First-principles data

* cubic Sc2O3 in Ia-3, vacancy on the Sc sublattice paired with a N substitutional on O, most stable configuration of each charge state: DD-r²SCAN (remark: the supercell may bias an open shell's anisotropy; not checked against measurements) lowest principal value of the force dipole tensor at defect charge q = +1, Fermi level at the top of the valence band (positive when it dilates the crystal) -3.7 eV, intermediate principal double-force moment of the defect (elastic dipole, positive = expansive), charge +1, Fermi level at the top of the valence band 2.1 eV, largest principal elastic dipole component, q = +1, Fermi level referenced to and set at the VBM (positive sign for lattice dilation) 3.3 eV
* AlN, vacancy on the Al sublattice paired with a Sc substitutional on Al, most stable configuration of each charge state: DFT (r2SCAN) (remark: not checked against measurements) lowest principal value of the force dipole tensor at defect charge q = -1, Fermi level at the top of the valence band (positive when it dilates the crystal) -1.9 eV, intermediate principal double-force moment of the defect (elastic dipole, positive = expansive), charge -1, Fermi level at the top of the valence band 20.2 eV, largest principal elastic dipole component, q = -1, Fermi level referenced to and set at the VBM (positive sign for lattice dilation) 21.8 eV
* HfO2 in Pca21, Si on Hf's site next to Ta on Hf's site, in its lowest form at each charge: hybrid DFT (HSE06) (remark: not checked against measurements) lowest principal value of the force dipole tensor at defect charge q = +1, Fermi level at the top of the valence band (positive when it dilates the crystal) -15.6 eV, intermediate principal double-force moment of the defect (elastic dipole, positive = expansive), charge +1, Fermi level at the top of the valence band -3.9 eV, largest principal elastic dipole component, q = +1, Fermi level referenced to and set at the VBM (positive sign for lattice dilation) 7.7 eV
* monoclinic ZrO2 in P21/c, Nb on Zr's site next to Y on Zr's site, in its lowest form at each charge: DFT (r2SCAN) (remark: not checked against measurements) lowest principal elastic dipole moment at charge 0 (positive sign: defect expands the lattice) 0.6 eV, intermediate eigenvalue of the elastic dipole tensor in charge state 0 (positive for lattice expansion) 2.5 eV, maximum eigenvalue of the elastic dipole tensor P_ij for q = 0 (positive = expansive) 5.2 eV
* diamond cubic Si in Fd-3m, In on Si's site next to interstitial Ni, in its lowest form at each charge: hybrid DFT (HSE06) lowest principal value of the force dipole tensor at defect charge q = -1, Fermi level at the top of the valence band (positive when it dilates the crystal) 8.7 eV, intermediate principal double-force moment of the defect (elastic dipole, positive = expansive), charge -1, Fermi level at the top of the valence band 8.7 eV, largest principal elastic dipole component, q = -1, Fermi level referenced to and set at the VBM (positive sign for lattice dilation) 9.9 eV
* alpha-quartz SiO2 in P3221, interstitial Cu paired with a Sn substitutional on Si, most stable configuration of each charge state: DD-r²SCAN (remark: the supercell may bias an open shell's anisotropy; not checked against measurements) lowest principal value of the force dipole tensor at defect charge q = +2, Fermi level at the top of the valence band (positive when it dilates the crystal) -2.6 eV, intermediate principal double-force moment of the defect (elastic dipole, positive = expansive), charge +2, Fermi level at the top of the valence band 0.3 eV, largest principal elastic dipole component, q = +2, Fermi level referenced to and set at the VBM (positive sign for lattice dilation) 10.2 eV
* β-Ga2O3, Zr substitutional on Ga paired with a N substitutional on O, most stable configuration of each charge state: DFT (r2SCAN) (remark: not checked against measurements) lowest principal elastic dipole moment at charge 0 (positive sign: defect expands the lattice) 11.1 eV, intermediate eigenvalue of the elastic dipole tensor in charge state 0 (positive for lattice expansion) 12.2 eV, maximum eigenvalue of the elastic dipole tensor P_ij for q = 0 (positive = expansive) 14.2 eV
* alpha-Al2O3 in R-3c, interstitial Cu paired with a La substitutional on Al, most stable configuration of each charge state: DD-r²SCAN (remark: not checked against measurements) lowest principal value of the force dipole tensor at defect charge q = +1, Fermi level at the top of the valence band (positive when it dilates the crystal) 47.3 eV, intermediate principal double-force moment of the defect (elastic dipole, positive = expansive), charge +1, Fermi level at the top of the valence band 49.0 eV, largest principal elastic dipole component, q = +1, Fermi level referenced to and set at the VBM (positive sign for lattice dilation) 49.0 eV
* rutile GeO2 in P42/mnm, Al on Ge's site next to a vacancy of O, in its lowest form at each charge: DFT (r2SCAN) (remark: not checked against measurements) lowest principal value of the force dipole tensor at defect charge q = -1, Fermi level at the top of the valence band (positive when it dilates the crystal) -6.1 eV, intermediate principal double-force moment of the defect (elastic dipole, positive = expansive), charge -1, Fermi level at the top of the valence band 1.1 eV, largest principal elastic dipole component, q = -1, Fermi level referenced to and set at the VBM (positive sign for lattice dilation) 8.3 eV
* 4H-SiC, interstitial N paired with a P substitutional on Si, most stable configuration of each charge state: DFT (r2SCAN) (remark: not checked against measurements) lowest principal elastic dipole moment at charge 0 (positive sign: defect expands the lattice) -1.6 eV, intermediate eigenvalue of the elastic dipole tensor in charge state 0 (positive for lattice expansion) 3.0 eV, maximum eigenvalue of the elastic dipole tensor P_ij for q = 0 (positive = expansive) 34.1 eV
* GaN, interstitial Mo, in the lowest-lying minimum on its diffusion path: hybrid DFT (HSE06) (remark: the supercell may bias an open shell's anisotropy; not checked against measurements) lowest principal value of the force dipole tensor at defect charge q = +3, Fermi level at the top of the valence band (positive when it dilates the crystal) 15.9 eV, intermediate principal double-force moment of the defect (elastic dipole, positive = expansive), charge +3, Fermi level at the top of the valence band 26.6 eV, largest principal elastic dipole component, q = +3, Fermi level referenced to and set at the VBM (positive sign for lattice dilation) 27.9 eV
* hexagonal La2O3 in P-3m1, interstitial Br, in the lowest form on its migration path: DFT (PBEsol) (remark: not checked against measurements) lowest principal value of the force dipole tensor at defect charge q = -1, Fermi level at the top of the valence band (positive when it dilates the crystal) 25.4 eV, intermediate principal double-force moment of the defect (elastic dipole, positive = expansive), charge -1, Fermi level at the top of the valence band 26.8 eV, largest principal elastic dipole component, q = -1, Fermi level referenced to and set at the VBM (positive sign for lattice dilation) 33.0 eV